Computed values

Formula, Space group, System, Theory, Remark, Result
rhombohedral AlB₃N₃P, R3m, -, MACE-MPA-0 (machine-learned potential), -, bulk modulus 235 GPa
tetragonal Ba₂CuAuO₄ (barium copper gold oxide), P4/mmm, -, PBEsol+D3(BJ), -, calculated band gap 0.00 eV
hexagonal BaZnOSe, P6₃mc, -, evGW0@r2SCAN, -, calculated smallest direct gap 3.608 eV
MnRuNiAl, F-43m, +0.75% uniaxial strain along [001], HSE06, -, net magnetic moment 1.13 μB per atom
TiTaRuAl3, Amm2, -, PBEsol, -, formation energy -0.35 eV per atom
monoclinic Ba₄SnSiTe₈, Pm, -, optB86b-vdW, doubtful, mean electron effective mass 0.57 electron masses
cubic Zr₄BN₃, Pm3̄m, -, optB88-vdW, doubtful: it includes the strain energy of another functional's geometry, formation energy -1.87 eV per atom
tetragonal BaSn₂S₃ (barium tin sulfide), I4/mmm, -, LDA, -, lowest optical phonon at the zone centre (negative if imaginary) -71.53 cm⁻¹